r2SCAN run on lithium aluminum gallium oxide Li4AlGa3O8 [P1, triclinic] finished: density = 3.845 g/cm³, mean distance to the nearest neighbour = 1.852 Å, lattice constant a = 4.978 Å, lattice constant b = 5.368 Å, lattice constant c = 6.335 Å, mean distance from the Li site to its first shell of neighbours = 1.971 Å
Stillinger-Weber (force field) run on Hg2Zn4SSe5 [Cm, monoclinic] finished: lowest optical phonon at the zone centre (negative if imaginary) = 51.17 cm⁻¹
MACE-MPA-0 (machine-learned potential) run on CaYCo2Ga [Imm2] (remark: without LO-TO splitting) finished: highest zone-center phonon frequency = 200 cm⁻¹
r²SCAN+D3(BJ) run on C28H10F8Se4 [P21/c], on the lattice of C28H10F8S4 (remark: doubtful) finished: mean electron effective mass = 3.15 electron masses
PBEsol+DMFT run on Co2PtPd [P4/mmm], -0.5% uniaxial strain along [001] finished: computed band gap = 0.0 eV
PBEsol run on Cu2CdSnS2Se2 [Fmm2] finished: volume = 22 Å³ per atom
PBEsol run on intermetallic Ta2Ru5Co [P4/mmm, tetragonal] finished: computed band gap = 0.0 eV
PBEsol run on In4AlP4Sb [Imm2, orthorhombic] finished: transverse speed of sound in a polycrystal = 2.533 km/s, elastic Debye temperature = 284.6 K